DFT results

According to optB88-vdW, Sc2InY2N5 [C2/m] has a harmonic average of the effective mass of holes over crystal directions of 0.554 mₑ.
According to EV93, K2HgPbO4 [P2/m] has a harmonic average of the effective mass of holes over crystal directions of 1.504 mₑ.
At the vdW-DF3-opt1 level, Li2GaScO4 [P2/m] (remark: doubtful) shows a harmonic average of the effective mass of holes over crystal directions of 1.435 mₑ.
At the AM05 level, Ag2TiS3 [Cmc2_1] shows a harmonic average of the effective mass of holes over crystal directions of 0.510 mₑ.
According to LDA, Cs2K2H3Br [Pmmm] (remark: doubtful) has a harmonic average of the effective mass of holes over crystal directions of 1.320 mₑ.
According to vdW-DF-cx, MgPb3S4 [P3m1] has a harmonic average of the effective mass of holes over crystal directions of 0.757 mₑ.
According to GGA-PBEsol, MgTiRhTl [F-43m] has a harmonic average of the effective mass of holes over crystal directions of 0.857 mₑ, a G_H of 19.25 GPa, an E_VRH of 54.98 GPa, an elastic stiffness constant C11 of 132.8 GPa and an elastic stiffness constant C12 of 124.6 GPa.
At the mBEEF level, Sr3Ca2ZnN3Cl3 [Cm] (remark: doubtful) shows a harmonic average of the effective mass of holes over crystal directions of 1.789 mₑ.
According to GGA-PBEsol, K2RbNbO4 [I-4] (remark: doubtful) has a harmonic average of the effective mass of holes over crystal directions of 4.011 mₑ.
According to r²SCAN, ordered In0.2Ga0.8Sb0.2P0.8 [Cm] has a harmonic average of the effective mass of holes over crystal directions of 0.273 mₑ, a maximum phonon frequency at Γ (simulation cell) of 373.7 1/cm and an energy of mixing ΔE_mix (reference states: InGa4Sb5 and InGa4P5, both in space group Imm2) of 30.10 meV per atom.
At the r²SCAN level, Cs2CdSnBr6 [Fm-3m] shows a harmonic average of the effective mass of holes over crystal directions of 0.523 mₑ.
According to GGA-PBEsol, CdSnGeZnS4 [Pm] has a harmonic average of the effective mass of holes over crystal directions of 0.718 mₑ, a G_H of 13.52 GPa, an E_VRH of 35.27 GPa, a Poisson's ratio (Hill) of 0.304 and a longitudinal acoustic velocity (polycrystalline average) of 3.225 km s⁻¹.
According to r2SCAN+D3(BJ), TiZr2Se3S3 [P1] has a harmonic average of the effective mass of holes over crystal directions of 0.514 mₑ.
According to GGA-PBEsol, ordered Zn0.5Cd0.5S0.25Te0.75 [C2] has a harmonic average of the effective mass of holes over crystal directions of 0.177 mₑ, a G_H of 19.65 GPa, an E_VRH of 52.17 GPa, a maximum phonon frequency at Γ (simulation cell) of 287.3 1/cm, an energy of mixing ΔE_mix (reference states: Zn4STe3 and Cd4STe3, both in space group I-42m) of 2.811 meV per atom and a Poisson's ratio (Hill) of 0.327.
According to MGGAC, Rb2ThSnS4 [P2/m] (remark: doubtful) has a harmonic average of the effective mass of holes over crystal directions of 0.597 mₑ.
According to GGA-PBEsol, BaCaSeS [P1] has a harmonic average of the effective mass of holes over crystal directions of 0.478 mₑ, a G_H of 28.46 GPa, an E_VRH of 71.41 GPa, a maximum phonon frequency at Γ (simulation cell) of 221.1 1/cm, an energy of mixing ΔE_mix (reference states: BaCaS2 and BaCaSe2, both in space group R-3m) of 6.854 meV per atom and a Poisson's ratio (Hill) of 0.254.
According to r²SCAN, SrBe2P2 [P-3m1] has a harmonic average of the effective mass of holes over crystal directions of 0.287 mₑ.
According to HISS+SOC, Rb5NaC2O6F2 [Pm] (remark: doubtful) has a harmonic average of the effective mass of holes over crystal directions of 6.470 mₑ.
At the TASK level, Sr3PCl3 [Pm-3m] shows a harmonic average of the effective mass of holes over crystal directions of 0.544 mₑ.
According to vdW-DF2, Li4BaN2 [I4_1/amd] (remark: doubtful) has a harmonic average of the effective mass of holes over crystal directions of 5.873 mₑ.
At the r²SCAN level, CaB2Se4 [Cccm] (remark: doubtful) shows a harmonic average of the effective mass of holes over crystal directions of 0.532 mₑ.
According to r²SCAN, B4PAs2Sb [Pmm2] has a harmonic average of the effective mass of holes over crystal directions of 0.246 mₑ, a G_H of 128.6 GPa, an E_VRH of 293.3 GPa, a Poisson's ratio (Hill) of 0.141 and a theoretical Vickers hardness (H_v, empirical model) of 19.41 GPa.
At the AM05 level, Hf2P2Se [P-3m1] shows a harmonic average of the effective mass of holes over crystal directions of 0.607 mₑ.
According to r2SCAN+rVV10, TiMnIrSn [F-43m] has a harmonic average of the effective mass of holes over crystal directions of 0.357 mₑ.
At the GGA-PBEsol level, Mg2LaCdP3 [P6_3/mmc] shows a harmonic average of the effective mass of holes over crystal directions of 0.215 mₑ, a G_H of 33.81 GPa, an E_VRH of 86.52 GPa, an elastic stiffness constant C11 of 130.5 GPa and an elastic stiffness constant C12 of 49.70 GPa.
At the LDA level, Sn3S4Se2 [C2/m] shows a harmonic average of the effective mass of holes over crystal directions of 0.520 mₑ, a G_H of 23.48 GPa, an E_VRH of 58.73 GPa and a Poisson's ratio (Hill) of 0.250.
At the LDA level, ScGe2SbSeS4 [Cm] (remark: doubtful) shows a harmonic average of the effective mass of holes over crystal directions of 0.326 mₑ.
According to GGA-PBEsol, Ca2AlNO2 [Cmc2_1] (remark: doubtful) has a harmonic average of the effective mass of holes over crystal directions of 4.823 mₑ.
According to GGA-PBEsol, KCs4CuO2Se [P4/mmm] (remark: doubtful) has a harmonic average of the effective mass of holes over crystal directions of 1.951 mₑ.
At the SCAN level, ordered Sc0.25Ga0.25Al0.5N [P-42m] shows a harmonic average of the effective mass of holes over crystal directions of 2.348 mₑ.
At the GGA-PBEsol level, ordered K0.5Li0.5MgAs [P4mm] (remark: doubtful) shows a harmonic average of the effective mass of holes over crystal directions of 0.558 mₑ.
At the r2SCAN+SOC level, Tl2BaSn2Te4 [C2/m] shows a harmonic average of the effective mass of holes over crystal directions of 0.207 mₑ.